First-principles data

With DFT-r2SCAN, we obtain for P substituting for S (next to 4 Pb and 2 Sn) in Pb7SnS6Se2 in P2/m (1 in 12) a lattice constant a of 7.338 Å, a lattice constant b of 4.221 Å, a lattice constant c of 14.12 Å, a mean distance from the doped site to its 6 nearest neighbours of 2.911 Å and a change in volume per atom of -0.773 %.
Calculations on a gold atom occupying a nickel lattice site (Au_Ni) in Mg₄NiCu₂ in R3̄m (1-in-4 replacement) with DFT-r2SCAN yield a lattice constant a of 4.391 Å, a lattice constant c of 21.19 Å, a mean distance from the doped site to its 14 nearest neighbours of 2.876 Å and a change in volume per atom of 1.707 %.
With r2SCAN+D3(BJ), we obtain for Mg3Sn5O8 in Pm a lattice constant a of 4.405 Å, a lattice constant b of 3.927 Å and a lattice constant c of 14.12 Å.
With DFT-r2SCAN, we obtain for a scandium atom occupying a calcium lattice site (Sc_Ca) (site 2 of 2) in Ca₃As₂P in P6̄2m (1-in-18 replacement) a lattice constant a of 7.711 Å, a lattice constant c of 5.858 Å, a mean distance from the doped site to its 6 nearest neighbours of 2.819 Å and a change in volume per atom of -1.608 %.
With DFT-PBEsol, we obtain for a (001) film of Ni2Al5 (about 10 Å thick) a lattice constant a of 4.723 Å, a lattice constant b of 12.69 Å, a mean distance to the nearest neighbour of 2.393 Å and a height between the outermost atoms of 8.601 Å.
With DFT-r2SCAN, we obtain for Sc₂GaTe in Cmcm a lattice constant a of 4.107 Å, a lattice constant b of 22.26 Å, a lattice constant c of 3.964 Å, a density of 5.265 g/cm³, a mean distance to the nearest neighbour of 2.800 Å and a shortest distance between two atoms of 2.619 Å.
With DFT-r2SCAN, we obtain for a cadmium atom occupying a palladium lattice site (Cd_Pd) (next to 7 Ga, 1 Hf and 6 Pd) in HfPd₃Ga₂ in P3̄m1 (1-in-18 replacement) a lattice constant a of 4.437 Å, a lattice constant c of 11.25 Å, a mean distance from the doped site to its 14 nearest neighbours of 2.928 Å and a change in volume per atom of 1.657 %.
Calculations on Mo₂Ru₂CN in Pm with DFT-r2SCAN yield a lattice constant a of 4.920 Å, a lattice constant b of 2.904 Å and a lattice constant c of 5.120 Å.
Calculations on SnGe₁₃ in R3m with DFT-r2SCAN yield a lattice constant a of 4.062 Å and a lattice constant c of 69.66 Å.
With DFT-r2SCAN, we obtain for a silicon atom occupying an arsenic lattice site (Si_As) in Sc₄AsTe₃ in Cmmm (1-in-4 replacement) a lattice constant a of 8.265 Å, a lattice constant b of 11.61 Å, a lattice constant c of 4.058 Å, a mean distance from the doped site to its 6 nearest neighbours of 2.661 Å and a change in volume per atom of 0.078 %.
Calculations on Al substituting for Ge (next to 1 Ge, 4 Si, 1 V and 4 W) in VW2Ge3Si3 in I4mm (1 in 12) with DFT-r2SCAN yield a lattice constant a of 3.240 Å, a lattice constant c of 23.98 Å, a mean distance from the doped site to its 10 nearest neighbours of 2.664 Å and a change in volume per atom of 0.006 %.
Calculations on a zirconium atom occupying a bismuth lattice site (Zr_Bi) in Cu₃BiSe₄ in I4̄2m (1-in-4 replacement) with DFT-r2SCAN yield a lattice constant a of 5.705 Å, a lattice constant c of 11.37 Å, a mean distance from the doped site to its 4 nearest neighbours of 2.573 Å and a change in volume per atom of -1.023 %.
With DFT-r2SCAN, we obtain for Si substituting for As in La2Ir4AsP3 in P-4m2 (1 in 4) a lattice constant a of 4.208 Å, a lattice constant c of 9.774 Å, a mean distance from the doped site to its 4 nearest neighbours of 2.372 Å and a change in volume per atom of -0.471 %.
Calculations on Co substituting for Bi in Bi2Si3O9 in P63/m (1 in 4) with DFT-r2SCAN yield a lattice constant a of 6.831 Å, a lattice constant c of 9.506 Å, a mean distance from the doped site to its 3 nearest neighbours of 1.806 Å and a change in volume per atom of -0.262 %.
With DFT-r2SCAN, we obtain for Sc₆Ir₅Pt in Cmmm a lattice constant a of 4.449 Å, a lattice constant b of 13.35 Å, a lattice constant c of 6.761 Å, a density of 11.79 g/cm³, a mean distance to the nearest neighbour of 2.778 Å and a shortest distance between two atoms of 2.771 Å.
With DFT-r2SCAN, we obtain for ordered Sn₁.₅Si₁.₅C in Pmm2 a lattice constant a of 3.731 Å, a lattice constant b of 3.811 Å, a lattice constant c of 10.92 Å, a density of 4.965 g/cm³, a mean distance to the nearest neighbour of 2.251 Å and a mean distance from Sn to its 4 nearest neighbours of 2.387 Å.